| Compound | Symmetry | Theory | Formation enthalpy [eV atom⁻¹] |
|---|---|---|---|
| Sc2Co9Ga | P4/mmm | MACE-MPA-0 (machine-learned potential) | -0.07 |